Crystal	Case	Functional	Remark	Binding energy of occupied level 7 counted down from the HOMO, degenerate levels counted once [eV]	Binding energy of occupied level 8 counted down from the HOMO, degenerate levels counted once [eV]	Binding energy of occupied level 9 counted down from the HOMO, degenerate levels counted once [eV]	Binding energy of occupied level 10 counted down from the HOMO, degenerate levels counted once [eV]	Binding energy of occupied level 11 counted down from the HOMO, degenerate levels counted once [eV]	Binding energy of occupied level 12 counted down from the HOMO, degenerate levels counted once [eV]
gaseous Ir(chd)	name: (1,3-cyclohexadiene)iridium	G0W0@ωB97X-D3(BJ)//ωB97X-D3(BJ)	not checked against measurements	9.4	9.7	10.1	11.5	12.3	12.3